{"compound": "Zn2SSe", "space_group": "R3m", "system": "neutral Zn vacancy (next to 3 S and 1 Se), 28-atom cell, from the pure elements", "method": "GGA-PBEsol", "formation energy [eV]": 3.58}
{"compound": "2H graphite (carbon)", "method": "rev-vdW-DF2", "a [angstrom]": 2.466, "lattice constant c [angstrom]": 6.614, "ρ [g/cm³]": 2.291, "avg. NN distance rNN [angstrom]": 1.424, "mean interlayer d-spacing [angstrom]": 3.307, "measured": "a = 2.461, c = 6.709 Å (graphite), density = 3.52 g/cm³ (hexagonal diamond (lonsdaleite, 2H), theoretical density from lattice constants)"}
{"compound": "InGa3Al2N6", "space_group": "P-4m2, tetragonal", "system": "Zn_In center, substituted fraction x = 1/4", "method": "GGA-PBEsol", "substitutional energy [eV]": 0.73}
{"compound": "krutaite (copper diselenide)", "system": "(001) slab, film thickness 6.0 Å", "method": "LDA", "surface energy [J m-2]": 0.37}
{"compound": "M'-lutetium tantalate(010) slab", "system": "film thickness 5.4 Å", "method": "GGA-PBE", "EA [eV]": 3.09}
{"compound": "BeGeAs2(11-20) slab", "space_group": "R3m, rhombohedral", "system": "film thickness 5.7 Å", "method": "MACE-MPA-0 (machine-learned potential)", "surface energy [J m-2]": 0.63}
{"compound": "Ge7Si9", "space_group": "P3m1, trigonal", "method": "r²SCAN", "calculated widest gap in the density of states around EF [eV]": 0.280, "calculated E_LUMO − E_HOMO [eV]": 0.280}
{"compound": "MgNi2Sn", "space_group": "Fm-3m", "system": "(110) surface, 4.4 Å film", "method": "revPBE", "average DOS within approximately ±0.2 eV of the Fermi level [states/eV per atom]": 0.609}
{"compound": "Ag6Cr2O8BrCl", "space_group": "P4mm, tetragonal", "method": "LDA", "remark": "doubtful: the cell and its end members may not have kept one structure", "mixing enthalpy with respect to P4/nmm Ag3CrO4Cl and P4/nmm Ag3CrO4Br [meV per atom]": 0.697}
{"compound": "Mg3Au", "space_group": "P63/mmc", "system": "(0001) surface, 12.7 Å film", "method": "revPBE+D3(BJ)", "remark": "doubtful: it includes the strain energy of another functional's geometry", "surface energy [J m-2]": 1.43}
{"compound": "Cd2AsBr(11-20) slab", "space_group": "P3m1, trigonal", "system": "film thickness 8.9 Å", "method": "PBE+D3(BJ)", "E_vac − E_VBM [eV]": 5.12}
{"compound": "AgBiS", "space_group": "Pnma, orthorhombic", "method": "PET-OMat-S (machine-learned potential)", "average volume per atom [Å³ per atom]": 29.0}